Computed values

formula  case  method  remark  interaction energy (2.2 Å apart) [eV]
isolated neutral Co–In atom pair  most stable electronic state found, E = 0 for the dissociated atoms  scalar-relativistic ωB97M-V  not checked against measurements  -0.642